DFT results

compound & symmetry & system & theory & remark & result \\
\hline
SrSnHf2O6 & P4/mmm & - & DFT-PBEsol & doubtful & harmonic mean of the directional hole effective masses 1.498 mₑ \\
hexagonal Co1 Cr1 Ge1 & P6$_3$/mmc & - & DFT (LDA) & - & mean density of states in a window of roughly ±0.2 eV centred on E$_F$ 1.267 states/eV per atom; spin polarization near E$_F$ 36.57 %; maximum site-projected spin moment 1.296 μB; magnetocrystalline anisotropy energy (positive for an easy axis) 0.016 meV per atom; MAE per unit volume (positive for easy-axis anisotropy) 0.220 MJ/m³; M$_{orb}$ for the most magnetic atomic species -0.013 μB \\
rhombohedral Cd4 Pb1 S5 & R3m & - & DFT-HSE06 & - & calculated min. direct gap 2.272 eV \\
cubic Pu1 Rh3 & Pm-3m & +3.6% (111) biaxial strain & DFT-r2SCAN & - & Fermi velocity averaged over the Fermi surface 1.496 10⁵ m/s; average in-plane stress (σ$_{xx}$ + σ$_{yy}$)/2 (tensile > 0) 8.835 GPa \\